Compound & Method & Remark & Result \\
\hline
Al(N(CH₃)₂)Cl₂* → AlCl₂* + N(CH₃)₂* on CoAl(110) (mixed Al/Co termination) & optB88-vdW//rev-vdW-DF2 & the same calculation in rev-vdW-DF2 missed its lab check & E_TS − E_IS, with the adsorbed reactant as initial state 0.57 eV; E_TS relative to the gas-phase reactant -1.77 eV \\
the reaction cyclo[CCHCHCHCH]* → CHCHCHCHC* on Rh(111) & RPBE//rev-vdW-DF2 & - & E_TS − E_IS, with the adsorbed reactant as initial state 0.89 eV \\